an O vacancy near the interface of amorphous SiO2 on amorphous InGaZnO4, 5.6 Å into the amorphous SiO2 from interface 1, at a site bonded to 2 Si
functional: HISS
remark: one site in one model; one charge is only metastable; a lower state of another sort isn't counted; not converged with the cell's size; the same calculation in HSE06 missed its lab check
trap energy ET − EV for the +2/+1 transition, with respect to the a-InGaZnO₄ valence band: 3.97 eV